Compound, Symmetry, Case, Functional, Remark, "Q (V_Os mechanism, equilibrium, Os-rich, from the most stable site) [eV]", "Equilibrium E_a for Al-vacancy-assisted diffusion from the ground-state site, Os-rich [eV]", "Equilibrium E_a for Os-vacancy-assisted diffusion from the ground-state site, Al-rich [eV]", "Q (V_Al mechanism, equilibrium, Al-rich, from the most stable site) [eV]"
cubic OsAl, "Pm3̄m, No. 221", "solute Ru atoms, rich limits set by the pure elements or spontaneous vacancies, ignoring other compounds", RPBE on r2SCAN geometries, the same calculation in r2SCAN missed its lab check; this route is in doubt, 3.94, 7.14, 3.22, 9.31